Simulation summary

interstitial hydrogen near the Si(001)/SiO2 interface (model 3), 1.3 Å inside a-SiO2 from interface 1, Si coordination number 1 (q = +1) and 1 (q = -1) / r²SCAN (remark: one site in one model; one charge is only metastable; its rebonding leaves an atom further out short of a bond; the same calculation in HSE06 missed its lab check) / +1/-1 trap level above the silicon valence band edge 1.03 eV